{"formula": "L10 PtPd", "case": "-1.5% biaxial strain in (001), no Poisson relaxation", "xc": "EAM (force field)", "remark": "without LO-TO splitting", "top optical phonon [cm-1]": 207}